[rev-vdW-DF2] dissociation of adsorbed CCCH₂CH₂CH(O)CO into adsorbed CCCH₂CH₂CH(C)O and O on Ir(100) (remark: not checked against measurements): energy change of the surface reaction, each species adsorbed on its own = 0.10 eV
[RPBE//rev-vdW-DF2] reaction Rh(EtCp)(cod)* + O* → Rh(cod)* + cyclo[C(CH2CH3)CH(O)CHCHCH]* on Rh(100), cod: 1,5-cyclooctadiene (remark: this method puts whole depositions too far uphill; an adsorbed state has a lower form, perhaps behind a barrier): energy change of the surface reaction, each species adsorbed on its own = -1.31 eV
[optB88-vdW//rev-vdW-DF2] reaction O₂* → 2 O* on Al-terminated NiAl(100) (remark: not checked against measurements): energy change of the surface reaction, each species adsorbed on its own = -4.73 eV
[optB88-vdW//rev-vdW-DF2] CH₃OH* → CH₃O* + H* on Si-terminated HfSi(210) (b < c < a) (remark: not checked against measurements): energy change of the surface reaction, each species adsorbed on its own = -0.66 eV
[rev-vdW-DF2] the reaction Si3H8* → SiH3SiH2* + SiH3* on Ni/Si-terminated NiSi(111) precovered with 1.9 acac per nm², 1.54 nm² cell, acac: acetylacetonate (remark: not checked against measurements; an adsorbed state may be short-lived): energy change of the surface reaction, each species adsorbed on its own = -1.17 eV
[rev-vdW-DF2//r2SCAN+rVV10] Ru(10-10) with 4.4 F/nm² on the terrace, etch step *RuF4 + *F → RuF5(g) (the Ru is an adatom, and takes F from the terrace), 0.92 nm² slab cell (remark: not checked against measurements; its electronic state is in doubt; r2SCAN+rVV10's magnetism here may be an artefact): reaction energy with the product kept adsorbed in its lowest-energy geometry found = 0.43 eV
[RPBE//rev-vdW-DF2] surface decomposition of Ti(CH₃)Cl₃* to Ti(CH₃)Cl₂* + Cl* on the Al termination of Al₃Ti(110) (remark: this method puts whole depositions too far uphill): energy change of the surface reaction, each species adsorbed on its own = 0.23 eV
[PBE0-D3(BJ) on r2SCAN+rVV10 geometries] amorphous In2O3, reaction In-O + H2S → In-SH + H-O of one molecule with one In-O bond, lowest found in a search over such bonds (remark: the same calculation in r2SCAN+rVV10 missed its lab check on reaction energies; a learned potential made the glass; the search is unsure in glasses with a metal; includes a lasting rearrangement of the glass): overall reaction energy from the free gas molecule and guest-free glass to the product (negative if downhill) = 0.58 eV
[r2SCAN+rVV10] H-covered Si0.25Ge0.75(001)-2×1, strained to the lattice of Si (−3.0%), reaction H* + H* → H2(g) (recombinative desorption) at neighbouring atoms of two dimers in one row (Si-H and Si-H), A_cell = 2.36 nm² (remark: not checked against measurements; one random arrangement of the alloy): ΔE_rxn (to separated products) = 2.39 eV, surface reaction energy before desorption of the gaseous product = 2.34 eV, gaseous product desorption energy = 0.05 eV
[HSE06-D3(BJ)//r2SCAN+rVV10] fluorinated α-phase Al₂O₃(0001) with 15.3 F per square nanometre, ligand transfer F* + SiCl4 → Cl* + SiFCl3, which hands Cl to a top Al atom (originally bonded to 3 O and 3 F; already with 2 Cl in place of as many F), 1.37 nm² slab cell (remark: not checked against measurements; a state may be metastable): ΔE (separated reactants → separated products, most stable surface structure found) = 0.76 eV
[rev-vdW-DF2//r2SCAN+rVV10] Si(110), with one H on each top Si atom, etch step (*Si)(*SiH)SiCl2 + Cl(g) → (*SiH)SiCl3 + *Si• (Cl• breaking the Si-Si back bond; once the site has reacted with 1 HCl), 1.25 nm² cell (remark: not checked against measurements; other bonds change too; without the halogen atom's spin-orbit coupling): product energy with respect to the separated reactants = -3.08 eV
[r2SCAN+rVV10//rev-vdW-DF2] reaction Al(CH3CH(CH2)CH3)3I* + Cu* → Al(CH3CH(CH2)CH3)2I* + Cu(CH3CH(CH2)CH3)* on Al/Cu-terminated θ-CuAl2(101) (remark: this method puts whole depositions too far uphill; a bond is so stretched that an adsorbate may be little more than its pieces): energy change of the surface reaction, each species adsorbed on its own = -0.55 eV
[r2SCAN+rVV10//rev-vdW-DF2] step CHCHCHC* → CHCHC* + CH* on the tetragonal polymorph of MoSi₂, (110) facet, Mo/Si-terminated (remark: not checked against measurements): energy change of the surface reaction, each species adsorbed on its own = -1.01 eV
[optB88-vdW//rev-vdW-DF2] dissociation of adsorbed SiHCl₃ into SiCl₃* and H* on Ni-terminated δ-Ni₂Si(100) (lattice parameters b < a < c) bearing 13.4 Si atoms per nm², slab cell with a surface area of 1.05 nm² (remark: not checked against measurements; the surface itself rearranges): energy change of the surface reaction, each species adsorbed on its own = -1.18 eV
[r2SCAN+rVV10//rev-vdW-DF2] loss of CH₃ from adsorbed Al(CH₃)₃, giving Al(CH₃)₂* and CH₃*, on Al-terminated RuAl(100) already carrying 11.2 CO per nm², slab cell with a surface area of 1.07 nm² (remark: this method puts whole depositions too far uphill; it may split as it lands; the layer rearranges into a higher form than its reference, and a lower one may exist; an adsorbed state may be short-lived): energy change of the surface reaction, each species adsorbed on its own = 1.31 eV
[RPBE//rev-vdW-DF2] the reaction tmm* → CH2C(CH)CH2* + H* on Al/Cu-terminated η2-CuAl(001) (axes b < c < a), tmm: trimethylenemethane (remark: not checked against measurements): energy change of the surface reaction, each species adsorbed on its own = 1.03 eV